Computed values

crystal; space group; case; theory; remark; result
quartz (silicon(IV) oxide); P3_221, #154; Al dopant on a Si site paired with F in an interstitial position, in its lowest form at each charge; hybrid DFT (HSE06); "the supercell may bias an open shell's anisotropy; not checked against measurements"; "slope of the formation energy with tensile biaxial strain in the (001) plane (charge -1, Fermi level at the valence band top) -165 meV/%; slope of the formation energy with tensile strain under uniaxial stress along [100] (charge -1, Fermi level at the valence band top, minimum over orientations) -88 meV/%; slope of the formation energy with tensile strain under uniaxial stress along [100] (charge -1, Fermi level at the valence band top, maximum over orientations) -73 meV/%"
alpha-aluminum(III) oxide; -; La dopant on an Al site paired with the O self-interstitial, in its lowest form at each charge; hybrid DFT (HSE06); "the supercell may bias an open shell's anisotropy; not checked against measurements"; "slope of the formation energy with tensile biaxial strain in the (001) plane (charge +1, Fermi level at the valence band top) -757 meV/%; slope of the formation energy with tensile strain under uniaxial stress along [100] (charge +1, Fermi level at the valence band top, minimum over orientations) -304 meV/%; slope of the formation energy with tensile strain under uniaxial stress along [100] (charge +1, Fermi level at the valence band top, maximum over orientations) -209 meV/%"
beta-gallium sesquioxide; C2/m, #12; Si dopant on a Ga site paired with a Zn dopant on a Ga site, in its lowest form at each charge; DD-r2SCAN; "the supercell may bias an open shell's anisotropy; not checked against measurements"; "slope of the formation energy with tensile biaxial strain in the (001) plane (charge +1, Fermi level at the valence band top) -26 meV/%; slope of the formation energy with tensile strain under uniaxial stress along [100] (charge +1, Fermi level at the valence band top) -30 meV/%"
MgO; Fm-3m; Sc on Mg's site next to Ti on Mg's site, in its lowest form at each charge; hybrid DFT (HSE06); "the supercell may bias an open shell's anisotropy; not checked against measurements"; "slope of the formation energy with tensile biaxial strain in the (001) plane (charge 0, minimum over orientations) -126 meV/%; slope of the formation energy with tensile biaxial strain in the (001) plane (charge 0, maximum over orientations) -102 meV/%; slope of the formation energy with tensile strain under uniaxial stress along [110] (charge 0, minimum over orientations) -84 meV/%; slope of the formation energy with tensile strain under uniaxial stress along [110] (charge 0, maximum over orientations) -13 meV/%"